Simulation summary

A sheet of rhombohedral BiI$_{3}$ [R$\bar{3}$, rhombohedral] (number of layers: 4) was studied in r2SCAN+rVV10, where its electron affinity equals 3.92 eV.
Within MACE-MPA-0+D3(BJ) (machine-learned potential), Mg substituting for Li in NaLiNb2O6 [R3] (1 in 4) is found to have a substitution energy of -1.46 eV.